Simulation summary

compound & system & theory & remark & infrared intensity (per cell, field normal to the surface) [km/mol] \\
\hline
otherwise hydrogen-covered silicon (110) face & band of the antisymmetric Ge-H stretch of GeH3 bonded to Si (one mode per cell) at the reacting site after the step GeH4(g) → GeH3* + H* (at two bonded surface atoms (bare Si and bare Si)), 1.3 nm² cell & r2SCAN+rVV10 & not checked against measurements; this method's intensities are noisy on Si and Ge, and weak ones by twofold or more; the product may have lower forms & 0.0 \\